ilmenite-type SnZnO3 (R-3); r2SCAN+D3(BJ)-ATM; ε_∞ (isotropic average): 4.242; long-wavelength index of refraction (isotropic average): 2.060; n_e − n_o: -0.071
SnPb2CaTe4 (P4/mmm), +2.4% biaxial strain parallel to (001); PBEsol (remark: doubtful); ε_∞ (isotropic average): 23.21; long-wavelength index of refraction (isotropic average): 4.818
AgCa2LiF6 (R3); AK13; ε_∞ (isotropic average): 2.079; long-wavelength index of refraction (isotropic average): 1.442; n_e − n_o: -0.009
Ga2Al2GeO8 (C2/m); r2SCAN+D3(BJ)-ATM; ε_∞ (isotropic average): 3.298; long-wavelength index of refraction (isotropic average): 1.816
GeS2 (Fdd2); PBEsol; ε_∞ (isotropic average): 4.749; long-wavelength index of refraction (isotropic average): 2.179 [experiment: refractive index 2.25 (orthorhombic, single crystal, least principal value, yellow light)]
BiLaO2Se (P21/m), -3% uniaxial deformation along [001]; r2SCAN+D3(BJ); ε_∞ (isotropic average): 6.497; long-wavelength index of refraction (isotropic average): 2.549
CdBeGeS4 (I-4); r2SCAN; ε_∞ (isotropic average): 5.605; long-wavelength index of refraction (isotropic average): 2.368; n_e − n_o: -0.031
ZnBeTeS (Pm); r2SCAN; ε_∞ (isotropic average): 6.400; long-wavelength index of refraction (isotropic average): 2.530